Calculated properties

Q: What does r2SCAN give for ScCoC2 (P4/nmm)?
A: The scandium electric field gradient (Vzz) is 0.61 ×10²¹ V/m², the asymmetry parameter η of the Sc EFG tensor is 0.00, the magnitude of the Sc quadrupole coupling constant is 3.26 MHz, the Sc NQR frequency ν_NQR (highest line) is 0.699 MHz, the cobalt electric field gradient (Vzz) is 1.48 ×10²¹ V/m² and the asymmetry parameter η of the Co EFG tensor is 0.00.

Task: estimate the r2SCAN result for Y3TaO7 (Cmcm).
Answer: tantalum electric field gradient (Vzz) 32.5 ×10²¹ V/m², asymmetry parameter η of the Ta EFG tensor 0.34, magnitude of the Ta quadrupole coupling constant 2490 MHz and Ta NQR frequency ν_NQR (highest line) 527 MHz

Q: What does r2SCAN give for TlCoHfS3 (P21/m)?
A: The thallium electric field gradient (Vzz) is -6.30 ×10²¹ V/m², the asymmetry parameter η of the Tl EFG tensor is 1, the cobalt electric field gradient (Vzz) is 2.04 ×10²¹ V/m², the asymmetry parameter η of the Co EFG tensor is 0.38, the magnitude of the Co quadrupole coupling constant is 20.7 MHz and the Co NQR frequency ν_NQR (highest line) is 4.37 MHz.

Q: What does r2SCAN give for Cs4Tl2O (R-3m)?
A: The thallium electric field gradient (Vzz) is -6.41 ×10²¹ V/m² and the asymmetry parameter η of the Tl EFG tensor is 0.37.